Bi3SbSTe5 in Cm, neutral Cu interstitial, 30-atom cell, from the pure elements by rVV10 => E_form 1.07 eV
Ba2GaNbO6 in No. 123, neutral Nb_{Ga}, 40-atom supercell, referenced to the pure elements by HSE06 (remark: doubtful: it includes the strain energy of another functional's geometry) => E_form -2.21 eV
NaZnSeH in R-3m, neutral Se vacancy, 32-atom cell, from the pure elements by r²SCAN+D3(BJ)-ATM => E_form 4.05 eV
Ga5Al2Sb7 in No. 160, neutral Vac_{Ga} (site 4 of 5), 42-atom supercell, referenced to the pure elements by PBEsol (remark: doubtful: it relaxed to a cell whose proportions differ from the given one's by over 8%) => E_form 2.04 eV
ordered Ga0.5Al0.5Se0.875S0.125 in No. 156, neutral Vac_{Al} (site 2 of 4), 48-atom supercell, referenced to the pure elements by r²SCAN+rVV10 (remark: doubtful: it includes the strain energy of another functional's geometry) => E_form 2.82 eV
Ra2YOsO6 in No. 139, neutral Vac_{Ra}, 40-atom supercell, referenced to the pure elements by r2SCAN (remark: not the ground state; doubtful) => E_form 6.38 eV
Cu7Zn in No. 225, neutral Vac_{Cu} (next to 10 Cu and 2 Zn), in the copper-rich limit, using a cell of 32 atoms by PET-OMat-S (machine-learned potential) => E_form 1.03 eV
MgLaPd2Ga in No. 119, neutral Vac_{Ga}, 25-atom supercell, referenced to the pure elements by PBEsol => E_form 1.58 eV
GeSi13 in No. 5, neutral Vac_{Si} (site 5 of 7), in the germanium-rich limit, using a cell of 56 atoms by HSE06 (remark: doubtful: it includes the strain energy of another functional's geometry) => E_form 4.59 eV
SnTaNbO6 in No. 8, neutral Vac_{O} (site 6 of 6), 27-atom supercell, referenced to the pure elements by PBEsol => E_form 5.01 eV
Nb4GaTe6Se2 in No. 44, neutral Vac_{Se}, 26-atom supercell, referenced to the pure elements by HSE06 (remark: doubtful: it includes the strain energy of another functional's geometry) => E_form 3.73 eV
SrAgSi in P63/mmc, neutral C interstitial, 24-atom cell, from the pure elements by HSE06 (remark: doubtful: it includes the strain energy of another functional's geometry) => E_form 2.54 eV
ordered In0.5Ga0.5S0.125Se0.875 in No. 1, neutral S_{Se} (site 1 of 7), 32-atom supercell, referenced to the pure elements by rVV10 (remark: doubtful: it relaxed to a cell whose proportions differ from the given one's by over 8%) => E_form -0.23 eV
ordered ZnS0.5Se0.25Te0.25 in No. 82, neutral Li_{i}, 32-atom supercell, referenced to the pure elements by LDA (remark: doubtful: it includes the strain energy of another functional's geometry) => E_form 0.36 eV
Y2PdGe2 in No. 127, neutral Pd_{Y}, 30-atom supercell, referenced to the pure elements by PBEsol => E_form 1.85 eV
Sr2NiCuSb2 in No. 187, neutral Vac_{Sb} (next to 3 Cu), 24-atom supercell, referenced to the pure elements by HSE06 (remark: doubtful: it includes the strain energy of another functional's geometry) => E_form 3.18 eV
ordered Cd0.5Hg0.125Zn0.375Se in No. 8, neutral Vac_{Se} (site 5 of 8), 32-atom supercell, referenced to the pure elements by LDA (remark: doubtful: it includes the strain energy of another functional's geometry) => E_form 3.29 eV
MgBi4O8 in No. 2, neutral Vac_{Bi} (site 1 of 3), 26-atom supercell, referenced to the pure elements by mBEEF (remark: doubtful: it includes the strain energy of another functional's geometry) => E_form 5.59 eV
LaZn4 in No. 63, neutral Vac_{La}, in the zinc-rich limit, using a cell of 30 atoms by SevenNet-0 (machine-learned potential) (remark: doubtful: it relaxed to a cell whose proportions differ from the given one's by over 8%) => E_form 1.05 eV
ZrTi4VN6 in No. 1, neutral Va_{Ti} (site 3 of 4), 36-atom supercell, referenced to the pure elements by vdW-DF-cx (remark: doubtful: it includes the strain energy of another functional's geometry) => E_form 3.52 eV
TaSi2 in P3212, neutral Ta vacancy, 27-atom cell, Ta-rich by PBEsol => E_form 3.59 eV
MnAu12Cu3 in P4/mmm, neutral Au-on-Cu antisite (site 2 of 2), 32-atom cell, from the pure elements by r2SCAN => E_form 0.15 eV
Mg2HfO4 in No. 227, neutral Vac_{Mg}, 28-atom supercell, referenced to the pure elements by rMS-RPBEl => E_form 8.72 eV
La5Ga2Sn in No. 140, neutral H_{i}, 32-atom supercell, referenced to the pure elements by LDA (remark: doubtful: it includes the strain energy of another functional's geometry) => E_form -1.01 eV
α-niobium(IV) oxide in No. 88, neutral Vac_{O} (site 2 of 4), in the oxygen-rich limit, using a cell of 48 atoms by HSE06 (remark: doubtful: it includes the strain energy of another functional's geometry) => E_form 6.63 eV
Al3As2Sb in Pm, neutral As vacancy (site 1 of 4), 48-atom cell, from the pure elements by PBEsol => E_form 3.47 eV
Ta2NbN3 in No. 194, neutral Vac_{Nb}, 48-atom supercell, referenced to the pure elements by r2SCAN => E_form 2.78 eV
KLi6IrO6 in No. 166, neutral Vac_{O}, 28-atom supercell, referenced to the pure elements by optB88-vdW (remark: doubtful: it includes the strain energy of another functional's geometry) => E_form 4.34 eV
Hf2FeSi2 in No. 12, neutral Vac_{Hf} (10-fold site), 30-atom supercell, referenced to the pure elements by r2SCAN => E_form 4.12 eV
Cs2CaCd2S4 in No. 12, neutral Vac_{Cd}, 36-atom supercell, referenced to the pure elements by r²SCAN+rVV10 => E_form 3.80 eV
K4H3Cl in Cmmm, neutral K vacancy (next to 1 Cl and 5 H), 48-atom cell, from the pure elements by HSE06 (remark: doubtful: it includes the strain energy of another functional's geometry) => E_form 3.67 eV
Sr2NbO4 in No. 139, neutral Ar_{i}, 35-atom supercell, referenced to the pure elements by MACE-MPA-0 (machine-learned potential) => E_form 1.79 eV